DFT results

Within r²SCAN+rVV10, the reaction BCl3 → BCl2* + Cl* (dissociative adsorption) on adsorbate-free Pt(111) (1.07 nm² cell) (remark: its electronic state is in doubt) is found to have a transition-state interatomic distance of the B–Cl bond broken in the reaction of 2.46 angstrom and a ν<sub>i</sub>(TS), lower bound of 170 1/cm.